Calculated properties

At the PET-OMAD-S (machine-learned potential) level, a neutral tantalum vacancy in ScTaC2 (Pmmn) (32-atom supercell, referenced to the pure elements) shows a defect formation energy of 9.26 eV. According to HSE, a neutral cesium self-interstitial in CsMg2Zn2As3 (P-4m2) (32-atom supercell, referenced to the pure elements) (remark: doubtful: it includes the strain energy of another functional's geometry) has a defect formation energy of 5.86 eV. At the HSE level, a neutral oxygen vacancy in Sr2Zn2Sb2O (P63/mmc) (42-atom supercell, referenced to the pure elements) (remark: doubtful: it includes the strain energy of another functional's geometry) shows a defect formation energy of 3.85 eV. At the r²SCAN level, a neutral gallium vacancy in LaRh3Ga2 (P6/mmm) (36-atom supercell, referenced to the pure elements) shows a defect formation energy of 2.77 eV. According to r2SCAN+SOC, neutral gallium on the titanium site in Ti2Ga (I4/mmm) (gallium-rich, 27 atoms/cell) has a defect formation energy of -0.57 eV. At the r²SCAN level, a neutral Ni-on-Ga antisite in MgRuNiGa (F-43m) (32-atom cell, from the pure elements) (remark: doubtful) shows a defect formation energy of 1.94 eV. At the GGA-PBEsol level, neutral silicon on the rhodium site (5-fold site) in MgRh6Si4 (P-6m2) (33-atom supercell, referenced to the pure elements) shows a defect formation energy of 1.20 eV. According to HSE, the neutral hydrogen interstitial in Ca2Pd3Au (R-3m) (24-atom supercell, referenced to the pure elements) (remark: doubtful: it includes the strain energy of another functional's geometry) has a defect formation energy of 0.10 eV. At the r²SCAN level, a neutral Pd vacancy in PdAu3Al (C2/m) (30-atom cell, from the pure elements) shows a defect formation energy of 1.39 eV. According to r²SCAN, a neutral germanium vacancy (site 2 of 2) in ScGeSbTe4 (P1) (28-atom supercell, referenced to the pure elements) (remark: doubtful: it includes the strain energy of another functional's geometry) has a defect formation energy of 0.34 eV. At the HSE level, neutral palladium on the bismuth site in Pd5Ag2Bi (C2/m) (32-atom supercell, referenced to the pure elements) (remark: doubtful: it includes the strain energy of another functional's geometry) shows a defect formation energy of 1.56 eV. At the GGA-PBEsol level, a neutral carbon vacancy in Ta2CN (P-6m2) (36-atom supercell, referenced to the pure elements) shows a defect formation energy of 1.94 eV. At the HSE level, the neutral hydrogen interstitial in ScFe5Ga7 (Imm2) (26-atom supercell, referenced to the pure elements) (remark: doubtful: it includes the strain energy of another functional's geometry) shows a defect formation energy of 0.44 eV. At the GGA-PBEsol level, the neutral neon interstitial in hexagonal close-packed barium metal (36-atom supercell, referenced to the pure elements) shows a defect formation energy of 0.94 eV. At the MACE-MPA-0 (machine-learned potential) level, neutral copper on the nickel site in V2NiCu (P4/mmm) (36-atom supercell, referenced to the pure elements) shows a defect formation energy of 0.47 eV. At the r²SCAN level, a neutral chromium vacancy in hollandite-type KCr4O8 (26-atom supercell, referenced to the pure elements) (remark: doubtful) shows a defect formation energy of 7.67 eV.